First-principles data

Formula; Symmetry; Case; Theory; Remark; Total magnetization of the cell [Bohr magnetons]; Largest single-site spin moment (m_max) [Bohr magnetons]
Rb2Sb2SSe3; P1; Bi on the Se site (site 2 of 3), 1 in every 12 substituted; r2SCAN; -; 1; 0.352
magnesium carbide Mg2C3; Pnnm; Br on the Mg site, 1 in every 16 substituted; r2SCAN; -; 1; 0.147
zinc-blende MgSe; F-43m; W on the Mg site, 1 in every 27 substituted; optB88-vdW; -; 4; 2.472
delafossite CuGaO2; R-3m; Ru substituting for Ga, 14.3% Ru; LDA+U; -; 1; 0.752
orthorhombic CuGeO3; Pmma; Pb on the Ge site, 1 in every 8 substituted; r²SCAN+rVV10; not the ground state; 8; 0.715
lithium thallium chloride LiTlCl4; C2/m; neutral Cl-site vacancy (next to 2 Li and 1 Tl), 36-atom host supercell; rVV10; doubtful; 0.500; 0.119
GdInO3; P63cm; Ge substituting for In, 1 in 6; HSE06; doubtful; 42; 6.843
ZnSiO3; Ibam; Co on the Si site, 1 in every 8 substituted; r2SCAN; -; 5.001; 3.193